We ran r2SCAN meta-GGA on Ru-site Cl at the coincidence interface of RuAl(110) on O-terminated α-quartz SiO2(0001) (substituting on the most open Ru site, one solute atom per 1.26 nm², matched at 10:6 surface cells, rotated by 0°, SiO2 strained by 1.1% and -1%) (remark: not checked against measurements; an idealized interface, with no sites tried inside the SiO2; the partner has distorted; the host has moments that may be an artifact; the interface was relaxed in a higher electronic state; the solute relaxes over 1 Å off that site) and found that its solute segregation energy, referenced to a substitutional site in bulk RuAl (negative values favour segregation) is -4.62 eV. We ran r2SCAN meta-GGA on Cr substituting for Al at the Σ3 (111)[1-10] symmetric tilt grain boundary in RuAl with the CsCl structure (solute at the most compressed Al site of the GB, 1 atom per 0.62 nm²) (remark: not checked against measurements) and found that its solute segregation energy, referenced to a substitutional site in bulk RuAl (negative values favour segregation) is 0.05 eV.